Simulation summary

We ran G0W0 from r2SCAN (with r2SCAN's spin-orbit coupling added) on RuPSe in P21/c and found that its computed least direct gap by G0W0 with spin-orbit coupling is 1.22 eV and its computed excess of the least direct gap over the band gap by G0W0 with spin-orbit coupling is 0.58 eV.
When laihunite (Fe$_{3}$O$_{8}$Si$_{2}$) is calculated with PBEsol+DMFT at 600 K, paramagnetic (remark: probably too wide), the gap of the paramagnet by DMFT is 4.4 eV.
We ran DFT (r2SCAN) on C15 Laves phase BaRh$_{2}$ and found that its largest atomic moment is 0.28 μB, its magnetisation is 0.10 T, its size of the spin polarisation at Fermi level is 34 % and its lead of parallel spins over the best other order is 8.9 meV per magnetic atom.
We ran DFT (r2SCAN) on the (310) surface of γ-Ti3O5 in C2/c and found that its work function is 3.68 eV.
We ran DFT (r2SCAN) on hexagonal CrNbSi in P-62m, hexagonal and found that its largest atomic moment is 2.36 μB, its magnetisation is 0.58 T, its size of the spin polarisation at Fermi level is 28 % and its lead of parallel spins over the best other order is 44 meV per magnetic atom.
When zinc-blende cobalt(II) oxide is calculated with DFT (r2SCAN), the magnetic moment is 0.00 μB/atom.
We ran DFT (r2SCAN) on tetragonal CCeCr$_{2}$Si$_{2}$ in P4/mmm, tetragonal (non-spin-polarized) and found that its bulk modulus is 184 GPa.
When monoclinic Cu$_{2}$HgSe$_{2}$SnTe$_{2}$ in C2, monoclinic is calculated with r2SCAN+rVV10, the magnetic moment is 0.00 μB/atom.